r2SCAN+U run on cubic CuPd₂O₄ (Fd3̄m) finished: absorption of a small sphere in water (400 to 700 nm) = 27 μm²/μm³, absorption of a small sphere in water (700 to 1350 nm) = 6.4 μm²/μm³
r2SCAN meta-GGA run on tetragonal Fe₂RhAl₃ (P4/mmm) finished: absorption of a small sphere in water (400 to 700 nm) = 18 μm²/μm³, absorption of a small sphere in water (700 to 1350 nm) = 6.0 μm²/μm³
r2SCAN+rVV10 run on rock-salt plutonium monoantimonide finished: absorption of a small sphere in water (400 to 700 nm) = 14 μm²/μm³, absorption of a small sphere in water (700 to 1350 nm) = 6.0 μm²/μm³
r2SCAN meta-GGA run on orthorhombic ScMgGa₃ (Cmcm) finished: absorption of a small sphere in water (400 to 700 nm) = 10 μm²/μm³, absorption of a small sphere in water (700 to 1350 nm) = 3.8 μm²/μm³
r2SCAN meta-GGA run on rhombohedral Ca₂MgPd₃ (R3̄m) finished: absorption of a small sphere in water (400 to 700 nm) = 28 μm²/μm³, absorption of a small sphere in water (700 to 1350 nm) = 4.1 μm²/μm³
r2SCAN meta-GGA run on tetragonal Mg₄Ag₁₅Al (P4/mmm) finished: absorption of a small sphere in water (400 to 700 nm) = 28 μm²/μm³, absorption of a small sphere in water (700 to 1350 nm) = 0.56 μm²/μm³
r2SCAN meta-GGA run on hexagonal Sr₂NiAgP₂ (P6̄m2) finished: absorption of a small sphere in water (400 to 700 nm) = 16 μm²/μm³, absorption of a small sphere in water (700 to 1350 nm) = 12 μm²/μm³
r2SCAN meta-GGA run on tetragonal ScZrAu₄ (P4/mmm) finished: absorption of a small sphere in water (400 to 700 nm) = 13 μm²/μm³, absorption of a small sphere in water (700 to 1350 nm) = 4.6 μm²/μm³
r2SCAN meta-GGA run on tetragonal Pd₄Au₄Sn (I4/mmm) finished: absorption of a small sphere in water (400 to 700 nm) = 19 μm²/μm³, absorption of a small sphere in water (700 to 1350 nm) = 4.7 μm²/μm³
r2SCAN meta-GGA run on CaLaCuZn (F-43m) finished: absorption of a small sphere in water (400 to 700 nm) = 28 μm²/μm³, absorption of a small sphere in water (700 to 1350 nm) = 8.1 μm²/μm³
r2SCAN+rVV10 run on monoclinic Y₆C₂O (C2/m) finished: absorption of a small sphere in water (400 to 700 nm) = 23 μm²/μm³, absorption of a small sphere in water (700 to 1350 nm) = 10 μm²/μm³
r2SCAN meta-GGA run on tetragonal FePd₅Zn₄ (P4/mmm) finished: absorption of a small sphere in water (400 to 700 nm) = 21 μm²/μm³, absorption of a small sphere in water (700 to 1350 nm) = 4.6 μm²/μm³
r2SCAN meta-GGA run on cubic Ni₇Sn (Fm3̄m) finished: absorption of a small sphere in water (400 to 700 nm) = 18 μm²/μm³, absorption of a small sphere in water (700 to 1350 nm) = 3.7 μm²/μm³
r2SCAN meta-GGA run on trigonal Y₃Se₂S (P3̄m1) finished: absorption of a small sphere in water (400 to 700 nm) = 57 μm²/μm³, absorption of a small sphere in water (700 to 1350 nm) = 4.1 μm²/μm³
r2SCAN meta-GGA run on Pd3Al2 (I4/mmm) finished: absorption of a small sphere in water (400 to 700 nm) = 35 μm²/μm³, absorption of a small sphere in water (700 to 1350 nm) = 3.0 μm²/μm³
r2SCAN meta-GGA run on monoclinic Ag₅In₆ (C2/m) finished: absorption of a small sphere in water (400 to 700 nm) = 9.0 μm²/μm³, absorption of a small sphere in water (700 to 1350 nm) = 1.5 μm²/μm³
r2SCAN meta-GGA run on La2Pd2Au (Cmmm) finished: absorption of a small sphere in water (400 to 700 nm) = 19 μm²/μm³, absorption of a small sphere in water (700 to 1350 nm) = 8.3 μm²/μm³
r2SCAN meta-GGA run on tetragonal MgHf₂Pd₃ (P4/mmm) finished: absorption of a small sphere in water (400 to 700 nm) = 30 μm²/μm³, absorption of a small sphere in water (700 to 1350 nm) = 5.5 μm²/μm³
r2SCAN meta-GGA run on orthorhombic Ti₆SiN₄ (Cmcm) finished: absorption of a small sphere in water (400 to 700 nm) = 20 μm²/μm³, absorption of a small sphere in water (700 to 1350 nm) = 4.9 μm²/μm³
r2SCAN meta-GGA run on tetragonal Mg₂Ni₂RhZn₅ (P4/mbm) finished: absorption of a small sphere in water (400 to 700 nm) = 15 μm²/μm³, absorption of a small sphere in water (700 to 1350 nm) = 7.1 μm²/μm³
r2SCAN meta-GGA run on orthorhombic Cu₆AuZn₅ (Immm) finished: absorption of a small sphere in water (400 to 700 nm) = 27 μm²/μm³, absorption of a small sphere in water (700 to 1350 nm) = 0.71 μm²/μm³
r2SCAN meta-GGA run on rhombohedral Pt₃Ga₂S₂ (R3̄m) finished: absorption of a small sphere in water (400 to 700 nm) = 18 μm²/μm³, absorption of a small sphere in water (700 to 1350 nm) = 7.4 μm²/μm³
r2SCAN meta-GGA run on V6IrGa (Amm2) finished: absorption of a small sphere in water (400 to 700 nm) = 9.9 μm²/μm³, absorption of a small sphere in water (700 to 1350 nm) = 2.8 μm²/μm³
r2SCAN meta-GGA run on MnP-type iron arsenide finished: absorption of a small sphere in water (400 to 700 nm) = 11 μm²/μm³, absorption of a small sphere in water (700 to 1350 nm) = 3.3 μm²/μm³
r2SCAN meta-GGA run on PtCu2Au (P4/mmm) finished: absorption of a small sphere in water (400 to 700 nm) = 19 μm²/μm³, absorption of a small sphere in water (700 to 1350 nm) = 4.4 μm²/μm³
r2SCAN meta-GGA run on tetragonal Hf₄NiP (P4/mcc) finished: absorption of a small sphere in water (400 to 700 nm) = 15 μm²/μm³, absorption of a small sphere in water (700 to 1350 nm) = 5.3 μm²/μm³
r2SCAN meta-GGA run on Pd3Au2In8 (Cmmm) finished: absorption of a small sphere in water (400 to 700 nm) = 15 μm²/μm³, absorption of a small sphere in water (700 to 1350 nm) = 4.1 μm²/μm³
r2SCAN meta-GGA run on orthorhombic LaPd₂Zn₁₀ (Fmmm) finished: absorption of a small sphere in water (400 to 700 nm) = 18 μm²/μm³, absorption of a small sphere in water (700 to 1350 nm) = 3.3 μm²/μm³
r2SCAN meta-GGA run on tetragonal Sr₂Rh₃PdSn₄ (P4̄m2) finished: absorption of a small sphere in water (400 to 700 nm) = 32 μm²/μm³, absorption of a small sphere in water (700 to 1350 nm) = 5.9 μm²/μm³
r2SCAN meta-GGA run on monoclinic Sc₂Ni₂Ga (C2/c) finished: absorption of a small sphere in water (400 to 700 nm) = 17 μm²/μm³, absorption of a small sphere in water (700 to 1350 nm) = 5.3 μm²/μm³
r2SCAN meta-GGA run on orthorhombic Ni₃Sn (Pmmn) finished: absorption of a small sphere in water (400 to 700 nm) = 25 μm²/μm³, absorption of a small sphere in water (700 to 1350 nm) = 5.1 μm²/μm³
r2SCAN meta-GGA run on tetragonal Pd₅Cu₂Te (I4/mmm) finished: absorption of a small sphere in water (400 to 700 nm) = 18 μm²/μm³, absorption of a small sphere in water (700 to 1350 nm) = 4.0 μm²/μm³